Computed values

Al1 Ga1 In4 Se6, isolated sheet by PBE+D3 (remark: doubtful: it includes the strain energy of another functional's geometry) -> mixing energy relative to isostructural AlGa5Se6 and AlIn5Se6 sheets -0.927 meV atom⁻¹